Computed values

r²SCAN gives the (100) surface of Ca5Pm7Tl2Sn2N4 (P2/m) a surface energy of 1.04 J/m2.
r²SCAN gives the (111) surface of Ru2MnAl (Fm-3m) a surface energy of 3.05 J/m2.
r²SCAN gives the Mg3ZnS4(211) surface (P-43m) a surface energy of 0.89 J/m2.
PBEsol predicts that the W2MnB4(110) surface (Immm) has a surface energy of 2.34 J/m2.
r²SCAN predicts that the (10-10) surface of MnWN2 (P63/mmc) (remark: perhaps lowered by a distortion) has a surface energy of 2.45 J/m2.
r²SCAN gives the columbite-type CdV2O6(310) surface a surface energy of 0.65 J/m2.
r²SCAN gives the Zr3O(101) surface (Imma) a surface energy of 1.92 J/m2.
r²SCAN+rVV10 predicts that the SrCaTiO4(001) surface (P4/nmm) has a surface energy of 0.92 J/m2.
r²SCAN+rVV10 gives the (20-21) surface of Rb2HgP (P63/mmc) a surface energy of 0.37 J/m2.
r²SCAN predicts that the MnCoB(101) surface (Pnma) has a surface energy of 2.38 J/m2.
r²SCAN predicts that the TiMnH(111) surface (Pmma) has a surface energy of 1.66 J/m2.
r²SCAN gives the CsKCu4F12(101) surface (I-4m2) (remark: may be polar) a surface energy of 0.38 J/m2.
r²SCAN predicts that the Cr5B3(112) surface (I4/mcm) (spin-unpolarized) has a surface energy of 3.55 J/m2.
r²SCAN predicts that the La2Co3O7(011) surface (P21) has a surface energy of 1.02 J/m2.
r²SCAN+U gives the mullite-type Bi2Fe4O9(100) surface a surface energy of 0.86 J/m2.
r²SCAN gives the Ni5ZrO4(BO3)2(110) surface (Pmc21) (remark: may be polar) a surface energy of 1.17 J/m2.